r2SCAN+rVV10 predicts that the etch step (*Si)(*SiH)2Si• + CF3I(g) → (*Si)(*SiH)2SiI + CF3(g) (the dangling bond taking I from CF3I) on (110) surface of silicon with every outermost atom terminated by a single hydrogen atom (cell area 1.25 nm²) (remark: the saddle may be that of another motion) has a Si-I distance at the transition state (a bond that the reaction forms) of 3.87 Å and a scissile I–C bond length in the transition structure of 2.16 Å.